| Formula | Functional | Distance to the nearest Re atom (at its lowest site) [Å] | Height above the clean surface's outermost atom (at its lowest site) [Å] | Bader charge (at its lowest site) [e] | Magnitude of its Hirshfeld spin moment (at its lowest site) [μB] | Energy in the hcp hollow less that in the fcc hollow [eV] |
|---|---|---|---|---|---|---|
| isolated Zr adatom on Re(0001) | r²SCAN+rVV10 | 2.60 | 2.03 | 1.08 | 0.00 | 0.187 |